Compound, Space group, System, Method, Remark, Result
gas-phase dissociative electron attachment e⁻ + GeMe3(OSiH3) → GeMe2(OSiH3) + CH3⁻, -, -, B2GP-PLYP-D3(BJ)//ωB97X-D3(BJ), not checked against measurements, thermochemical reaction threshold ΔE(0 K) 3.45 eV
HCO(a) → CO(a) + H(a) on the Ru(10-15) facet, -, -, RPBE//rev-vdW-DF2, -, "E_TS − E_IS, with the adsorbed reactant as initial state 0.05 eV"
gas-phase dissociative ionization e⁻ + AlMe(NMe2) → AlMe + NMe2⁺ + 2 e⁻, -, -, PBE0-D3(BJ)//ωB97X-D3(BJ), "not checked against measurements; a ground state's spin is unsure; the ion is taken intact, though it has a lower isomer", thermochemical reaction threshold ΔE(0 K) 11.09 eV
Mo(110) (clean surface), -, "surface Mo atom (bonded to 10 Mo, and to N of the adsorbate; 0.1 Å above the adsorbate-free surface's top heavy atom) beside intact adsorbed NH3, surface coverage 0.89 nm⁻²", RPBE ΔSCF on r2SCAN+rVV10 geometries, -, Mo 3d5/2 core-level binding energy relative to E_F (calibrated against one experimental peak) 227.81 eV; ΔBE(Mo 3d5/2) vs. the substrate peak -0.08 eV
amorphous InGaZnO4 (cooled at 270 K/ps), -, "Ga atom (bonded to 4 O; 3.62 Å from the defect) at an O vacancy holding one H (charge -1; as H on metal; the missing O was bonded to 2 In and 1 Ga; nearest metals Zn at 1.7 Å, In at 2.0 Å, In at 2.5 Å, Zn at 3.0 Å and Ga at 3.5 Å)", HSE06 on r2SCAN geometries, "such values missed their lab check; a learned potential made the glass; it may ionize in a larger cell; metals trap two of the electrons, and in HSE06 such forms are almost never as stable as charge +1; the sign means little, as η is near 1", ⁷¹Ga quadrupolar coupling constant C_Q -18.3 MHz
monoclinic hafnium oxide, -, "pair made of C substituting for O and C substituting for O, charge 0, on the O site with 4 Hf at 2.14 to 2.25 Å and the O site with 3 Hf at 2.04 to 2.14 Å, atom: Hf with 5 O at 2.02 to 2.42 Å and 2 C at 2.14 to 2.18 Å, 2.1 Å from the defect", r2SCAN ΔSCF, "such values missed their lab check, which had only other elements; the frozen core may make Hf's shifts 10 to 20% too large", ΔBE(Hf 4f) vs. defect-free bulk -1.34 eV; Hf 4f initial-state CLS vs. defect-free bulk -1.02 eV; final-state contribution to the Hf 4f core-level shift relative to the perfect crystal -0.32 eV
amorphous In-Ga-Zn oxide (In:Ga:Zn = 5:1:3), -, "O atom (bonded to 2 In and 1 Ga; 3.39 Å from the defect) at an O vacancy holding two H (charge +2; as one H on metal and a hydroxyl; the missing O was bonded to 3 In and 1 Zn; nearest metals In at 2.0 Å, In at 2.5 Å, In at 2.6 Å, Zn at 2.6 Å and In at 3.6 Å)", r²SCAN, such values missed their lab check; a learned potential made the glass, oxygen-17 quadrupolar coupling C_Q 4.74 MHz; quadrupole asymmetry parameter η 0.79
gas-phase reaction ZrCp(OH)3 → ZrCp(OH)2 + OH, -, -, CCSD(T)//PBE0-D3(BJ), not checked against measurements, bond dissociation energy at 298 K (as an enthalpy) 488.1 kJ mol⁻¹
the reaction SiHCl2* → SiCl2* + H* on Si-terminated IrSi(011) (axes b < a < c), -, -, rev-vdW-DF2, "this method missed its lab check; a lower path, on which other bonds change too, may exist", "E_TS − E_IS, with the adsorbed reactant as initial state 0.45 eV"
cyclo[CH(Si)CHCHCHCH] adsorbed on Ni/Si-terminated NiSi(010) (axes b < a < c), -, -, optB88-vdW//rev-vdW-DF2, the same calculation in rev-vdW-DF2 missed its lab check, "ΔE_form with SiH4, CH4 and H2 gases as the energy reference 4.57 eV"
In2O3 in the amorphous phase, -, "In atom (bonded to 5 O; to 6 O without the defect; 2.52 Å from the defect) at an O vacancy holding two H (charge +2; as one H on metal and a hydroxyl; the missing O was bonded to 4 In; nearest metals In at 1.9 Å, In at 2.2 Å, In at 2.3 Å, In at 2.5 Å and In at 3.7 Å)", r²SCAN, "such values missed their lab check, which had only other elements; a learned potential made the glass", QCC C_Q for In-115 -279 MHz; quadrupole asymmetry parameter η 0.26
tantalum, "P42/mnm, tetragonal", "substitutional Ru atom, lowest-energy inequivalent site", RPBE on r2SCAN geometries, not checked against measurements, E_sol(Ru) vs. bulk Ru -0.99 eV
bare Cu(111) slab, -, "reaction HfCp(NMe2)3 → C11H22HfN3* + H* (by C-H scission; HfCp(NMe2)3 = (cyclopentadienyl)tris(dimethylamido)hafnium) at a full inhibitor layer of hexafluoroacetylacetone (enol) (bound by Hhfac → C5HO2F6* + ½ H2; 2.7 per nm²), less one molecule per cell,, 1.48 nm² surface unit cell, gas-phase pressure of 10 Pa", transition-state theory on r2SCAN+rVV10, "not checked against measurements; a product has no bond to the surface, and might desorb; an unconfirmed saddle; the inhibitors move aside, over an unknown barrier; with estimated vibrations", "log k_b (base 10, backward reaction, s⁻¹) at 250 °C 10.1"
Na2AuSn3, "P63/mmc, hexagonal", relaxed using the r2SCAN functional, r²SCAN, -, areal ballistic conductance for transport normal to the (0001) plane 0.103 ×10¹⁵ S/m²; areal ballistic conductance for transport normal to the (10-10) plane 0.104 ×10¹⁵ S/m²; areal ballistic conductance for transport normal to the (11-20) plane 0.108 ×10¹⁵ S/m²; areal ballistic conductance for transport normal to the (10-11) plane 0.101 ×10¹⁵ S/m²
stack of orthorhombic Hf0.5Zr0.5O2 between TiN(111) electrodes with 5.6 more O per nm², -, interface ID: 2, HSE06, one small model of the interface; run without spin; this method failed its lab check on electron barriers, energy separation of the Fermi level above the oxide valence band maximum 4.61 eV
ionizing collision of an electron with a free SiFCl molecule producing SiF + Cl⁺ + 2e, -, -, ωB97M-V//ωB97X-D3(BJ), not checked against measurements, thermochemical reaction threshold ΔE(0 K) 17.73 eV
gas-phase ion-pair formation e⁻ + BMe2(NH2) → BMe(NH2)⁺ + CH3⁻ + e⁻, -, -, r2SCAN-D4//ωB97X-D3(BJ), not checked against measurements, thermochemical reaction threshold ΔE(0 K) 10.41 eV
SiClF3* → SiClF2* + F* on the Si-terminated C54-TiSi2(111) surface, -, -, harmonic transition-state theory on RPBE//rev-vdW-DF2, "DFT didn't follow the whole path; the reactant is unbound in this method, so this means little", decadic logarithm of the forward rate coefficient in s⁻¹ at 200 °C 0.5; decadic logarithm of the forward rate coefficient in s⁻¹ at 300 °C 2.4; decadic logarithm of the forward rate coefficient in s⁻¹ at 400 °C 3.8
additional N atom in a-TaN, -, "averaged over supercells, no ZPE correction", r²SCAN, "not checked against measurements; the glass itself settled at a site, which makes this unsure; a most stable site has a host atom moved to another place, and a lower one may have been missed; exchange with the host's own atoms wasn't searched, and may be easier; for H in metallic glasses such barriers are mostly above the measured ones; a learned potential made the glass", activation barrier for diffusion 3.12 eV
H/Si(110) (1 H on each first-layer Si), -, "reaction Si-H* + SiHCl3 → Si-Cl* + SiH2Cl2, in-plane cell area 1.25 nm²", r2SCAN+rVV10, -, d_TS(Si–Cl) of the bond formed in the reaction 2.61 Å; d_TS(Si–H) of the bond formed in the reaction 1.67 Å; d_TS(Si–H) of the bond cleaved in the reaction 1.69 Å; d_TS(Si–Cl) of the bond cleaved in the reaction 2.20 Å; minimum possible magnitude of the transition state's imaginary frequency 177 cm⁻¹; ZPE(TS) − ZPE(separated reactants) 0.01 eV
the reaction Ru(Me-amd)2(CO)2(g) + 1/3 Si3H8(g) → RuSi(s) + 2 CH3NCCH2(g) + 2 HCN(g) + 2 CO(g) + 13/3 H2(g), -, "Me-amd: N,N'-dimethylacetamidinate", ωB97M-V with measured sublimation enthalpies and rev-vdW-DF2's formation energy of the solid, this method missed its lab check, heat of reaction at 298 K (ΔH) 5.36 eV
Ni adatom on freestanding monolayer 1T-HfSe2, -, -, HSE06, "such sites, shapes and spins missed their lab check", height of nickel above the surface atomic plane of the 2D layer (charge state -2) 0.07 Å; Bader charge on Ni (q = -2) -0.14 e
t-ZrO2:Ni (P42/nmc) with 9.38% Ni on the cation sublattice and 4.69% charge-compensating V_O on the O sublattice, -, "relaxed lattice parameters and positions (zero stress), one Zr29Ni3O61 SQS, no configurational averaging", PBEsol, the same calculation in r2SCAN+rVV10 missed its lab check, direction-averaged clamped-strain static permittivity 36.3; lowest eigenvalue of the clamped static dielectric tensor 28.1; intermediate principal value of the clamped static dielectric tensor 34.4; largest principal static relative permittivity ε^S 46.3
ScAl, Pm-3m, "Cl migration by the interstitial mechanism, at the highest saddle for diffusion in three dimensions, Cl next to 1 Al and 2 Sc, host Al displaced off the lattice sites", r²SCAN, -, lower vibrational energy ħω of Cl perpendicular to the migration path (host atoms fixed) 32 meV; upper local-mode energy ħω_⊥ of chlorine transverse to the path (frozen host) 45 meV